Ag2 S4 Sn1 Y1 (I-4m2, no. 119) / r2SCAN / S 3p PDOS per atom integrated over occupied states 4.8 / barycentre of the filled part of the S 3p band referenced to the Fermi energy -3.42 eV
As2 At1 Cs5 (I4/mcm, no. 140) / r2SCAN+rVV10 / NN As–As separation 2.57 Å / nearest-neighbour Cs–As distance 3.54 Å / nearest-neighbour Cs–At distance 3.99 Å